{"compound": "AsSb₂Se(201) slab", "space_group": "Cm, no. 8", "system": "terminated by Se over As", "method": "r2SCAN+rVV10", "work function Φ [eV]": 4.89}
{"compound": "La₃S₈Y₄(001) slab", "space_group": "C2/m, no. 12", "system": "terminated by Y₃S₄ over S", "method": "r2SCAN meta-GGA", "work function Φ [eV]": 2.73}
{"compound": "IrPPr(001) slab", "space_group": "I4₁md, no. 109", "system": "terminated by a half-occupied layer of Pr over Ir", "method": "r2SCAN meta-GGA", "work function Φ [eV]": 2.30}
{"compound": "B₄Rh₈Zn₅(110) slab", "space_group": "Cmmm, no. 65", "system": "terminated by Rh over Zn", "method": "r2SCAN meta-GGA", "work function Φ [eV]": 4.43}
{"compound": "Al₃La₂RhSi₂Y(031) slab", "space_group": "Amm2, no. 38", "system": "terminated by Al over LaY", "method": "r2SCAN meta-GGA", "work function Φ [eV]": 2.50}
{"compound": "Sr3Ta4O12", "space_group": "Im-3", "system": "(310) surface, ending in half a plane of O over SrTa2O2", "method": "r2SCAN meta-GGA", "work function Φ [eV]": 2.87}
{"compound": "CaCu2Sn2", "space_group": "C2/m", "system": "(010) surface, ending in CaCu2Sn2 over CaCu2Sn2", "method": "r2SCAN meta-GGA", "work function Φ [eV]": 4.10}
{"compound": "Al₇AuSr₂(112) slab", "space_group": "P4mm, no. 99", "system": "terminated by AuAl over Sr₂Al₄", "method": "r2SCAN meta-GGA", "work function Φ [eV]": 3.76}
{"compound": "ZrSnTe", "space_group": "P4/nmm", "system": "(100) surface, ending in ZrSnTe over ZrSnTe", "method": "r2SCAN meta-GGA", "work function Φ [eV]": 4.40}
{"compound": "In₂Pd₈Se(101) slab", "space_group": "P4/mmm, no. 123", "system": "terminated by a half-occupied layer of Pd over Pd and Pd", "method": "r2SCAN meta-GGA", "work function Φ [eV]": 4.45}
{"compound": "CuScY(100) slab", "space_group": "Pnma, no. 62", "system": "terminated by Cu over Sc", "method": "r2SCAN meta-GGA", "work function Φ [eV]": 3.36}
{"compound": "EuIn2P2", "space_group": "P63/mmc", "system": "(10-11) surface, ending in P over EuIn (out of EuIn2) and In", "method": "r2SCAN+rVV10", "work function Φ [eV]": 4.51}
{"compound": "Pb₆S₅(101̄) slab", "space_group": "C2/m, no. 12", "system": "terminated by Pb₆S₅ over Pb₆S₅", "method": "r2SCAN+rVV10", "work function Φ [eV]": 3.62}
{"compound": "rock-salt lanthanum antimonide(110) slab", "system": "terminated by LaSb over LaSb", "method": "r2SCAN+rVV10", "work function Φ [eV]": 3.65}
{"compound": "fluorite-type copper dialuminide(100) slab", "system": "terminated by 2 Al over Cu", "method": "r2SCAN meta-GGA", "work function Φ [eV]": 4.24}
{"compound": "bcc iron(211) slab", "system": "terminated by Fe over Fe", "method": "r2SCAN meta-GGA", "work function Φ [eV]": 4.03, "lab value": "Fe (Im-3m): work function 4.4 eV (photoelectric)"}
{"compound": "ErZn2", "space_group": "Imma", "system": "(101) surface, ending in Er over Er", "method": "r2SCAN meta-GGA", "work function Φ [eV]": 2.96}
{"compound": "Al₈CaMn₄(110) slab", "space_group": "I4/mmm, no. 139", "system": "terminated by CaMn₂ over 2 Al, 2 Al and 2 Mn", "method": "r2SCAN meta-GGA", "work function Φ [eV]": 3.34}
{"compound": "Co₂Ge₂La(103) slab", "space_group": "I4/mmm, no. 139", "system": "terminated by Co over Ge", "method": "r2SCAN meta-GGA", "work function Φ [eV]": 3.89}
{"compound": "ordered W₀.₅Mo₀.₅(001) slab", "space_group": "P4/nmm, no. 129", "system": "terminated by WMo over 2 W", "method": "r2SCAN meta-GGA", "work function Φ [eV]": 3.94}
{"compound": "MgRu₂W(100) slab", "space_group": "Fm3̄m, no. 225", "system": "terminated by MgW over 2 Ru", "method": "r2SCAN meta-GGA", "work function Φ [eV]": 4.13}
{"compound": "AgTh₂(110) slab", "space_group": "I4/mcm, no. 140", "system": "terminated by Th over 2 Ag", "method": "r2SCAN meta-GGA", "work function Φ [eV]": 3.23}
{"compound": "GaNb₅Sb₂(110) slab", "space_group": "I4/mcm, no. 140", "system": "terminated by Nb₂Sb₂ over 2 Nb", "method": "r2SCAN meta-GGA", "work function Φ [eV]": 4.08}
{"compound": "Co₂La₄Sn₅(101̄) slab", "space_group": "C2/m, no. 12", "system": "terminated by Sn over La", "method": "r2SCAN meta-GGA", "work function Φ [eV]": 3.05}